Calculated properties

Task: estimate the r2SCAN+rVV10 result for Tm2MgSe4 spinel (remark: without LO-TO splitting).
Answer: highest zone-center phonon frequency 265 cm-1